Simulation summary

According to r2SCAN+rVV10, a 3-atom Mn cluster on bare RuAl(110) (lowest form found, unreacted with the surface) (remark: this method missed its lab check; the program warned about an electronic state; the slab's magnetism may be an artefact) has a −E_form per atom of the adsorbed cluster, relative to isolated adatoms (positive = stable) of 0.14 eV, an energy required to detach a single atom from the cluster onto the bare surface as an isolated adatom of 0.18 eV and a per-atom atomisation energy of the adsorbed cluster into gas-phase atoms, leaving the clean slab of 3.63 eV.

At the DD-PBE0 on HSE06 geometries level, O-site N neighboring O-site N in monoclinic ZrO₂ (space group P2₁/c) (charge +1, spin 1/2, on the O site with 3 Zr at a mean 2.09 Å and the O site with 3 Zr at a mean 2.09 Å, about C1 symmetry, nucleus: Zr with 6 O at 2.06 to 2.29 Å and 1 N at 2.21 Å, 2.21 Å from the atom with the most spin) (remark: the isotropic part lacks core polarization) shows an axial hyperfine parameter b of ⁹¹Zr (defined by A∥ = a + 2b) of -0.99 MHz.

According to r2SCAN+rVV10//rev-vdW-DF2, SiH₃N(CH₃)₂(ads) → SiH₂N(CH₃)₂(ads) + H(ads) on WSi₂(112) (tetragonal, Si termination, F precoverage 14.5 nm⁻²) (slab area 1.24 × 10⁻¹⁴ cm² per cell) (remark: the same calculation in rev-vdW-DF2 missed its lab check on clean surfaces' barriers; the surface itself rearranges; the layer rearranges into a higher form than its reference, and a lower one may exist; the layer has a lower arrangement that the search missed; may include a further rebuilding of the surface) has an intrinsic activation energy of the surface step, from the adsorbed reactant of 0.94 eV.

At the rev-vdW-DF2//r2SCAN+rVV10 level, the reaction 1/2 O2(g) → O(surface) on diamond(111), with one H on each top C atom, after adsorbing 18.3 O per nm² (periodic surface cell, 0.88 nm² in area) (remark: r2SCAN+rVV10 missed its lab check on metals) shows a mean energy change of the reaction on going from zero to this coverage of -1.47 eV and a mean energy of reaction for raising the coverage from 9.1 per nm² to this value of -1.11 eV.

According to DFT-HSE06, P-site Se neighboring a P monovacancy in InP (charge +1, spin 1/2, about C1 symmetry, nucleus: P with 4 In at 2.55 to 2.56 Å, 2.55 Å from the atom with the most spin) (remark: this charge is never the stable one; the isotropic part lacks core polarization) has a ³¹P A-tensor principal component of least magnitude of 106 MHz, a middle principal phosphorus-31 HFC value by magnitude of 108 MHz and a ³¹P HFC A_zz (principal value of largest magnitude) of 172 MHz.

According to one-shot HSE06 on r2SCAN+rVV10 orbitals and geometries, an unsupported (1̄11) nanosheet comprising 6 cationic layers of m-HfO₂ (P21/c) (with 2 H2O taken up on each face, doped with 1 Al for Hf and 1 interstitial H per 44 Å² cell, dopants in the outermost cation layer) (remark: not checked against measurements) has an E_sol (from α-Al2O3 and H₂O, releasing m-HfO₂) of 0.367 eV per Al.

At the DD-r2SCAN level, Hf on Al's site next to Ti on Al's site in wurtzite AlN (space group P63mc) (in its lowest form at each charge) (remark: not checked against measurements) shows a lowest principal elastic dipole moment at charge +1 and E_F = E_v (positive sign: defect expands the lattice) of 13.7 eV, a median eigenvalue of P_ij for q = +1 and E_F = E_v (positive = lattice expansion) of 17.7 eV and an elastic dipole tensor, max. principal value (q = +1, E_F at VBM, > 0 for expansion) of 19.6 eV.

According to DFT-r2SCAN, the fcc Ir(111) / Mo-terminated A15 Mo3Si(001) junction (stacking from bottom to top, 15:4 coincidence cell, strain ≤ 1.1%, close-packed rows rotated by 14° from one crystal to the next) (remark: an idealized interface; the two crystals' first layers interlock) has an interlayer separation at the Ir/Mo₃Si interface, Ir underneath of 0.14 Å.

According to HSE06 + one-dimensional multiphonon theory, La-site C in hexagonal La₂O₃ (spin state with total moment 2 μB for defect charge -3 and 1 μB for defect charge -4) (remark: the same atoms are lower as another defect; such values missed their lab check badly, and real capture can be far faster) has a direct multiphonon electron capture cross-section at 300 K, charge state -3 of 6.8e-19 cm², a direct multiphonon electron capture cross-section at 150 K, charge state -3 of 7.3e-20 cm², a direct multiphonon electron capture cross-section at 450 K, charge state -3 of 1.7e-18 cm², a nonradiative electron capture coefficient at 300 K, direct multiphonon emission, for a center initially in charge state -3 of 7.8e-12 cm³/s and an apparent activation energy for thermally activated electron capture, from σ_n(T) near 300 K, capture at charge -3 of 0.07 eV.

At the PBEsol on HSE06 geometries level, Mn on Ga's site next to interstitial N in wurtzite GaN (space group P63mc) (charge +1, spin 2, about Cs symmetry, nucleus: Mn with 5 N at 1.83 to 2.03 Å, part of the defect and with the most spin) (remark: a state with opposed spins is lower; not HSE06's ground state) shows a Voronoi atomic spin population ρ of 2.817 electrons.

At the RPBE//r2SCAN+rVV10 level, the etch step *NiBr + *Br → NiBr2(g) (the Ni is an adatom, and takes Br from the terrace) on Ni(111) whose terrace holds 4.8 Br atoms per nm² (periodic surface cell, 0.83 nm² in area) (remark: not checked against measurements; another form of the site takes a further ligand with no barrier; the open-shell product is less sure) shows an overall energy barrier, desorption included (largest energy rise from any state to any later state) of 1.45 eV.

According to HSE06 on r2SCAN+rVV10 geometries, tetragonal (P42/nmc) ZrO2 with La on 3.12% of the cation sites and H on 1.56% of the anion sites (stress-free, one quasi-random Zr31LaO63H cell) (remark: not checked against measurements) has a theoretical energy gap (counting any defect levels) of 5.4 eV.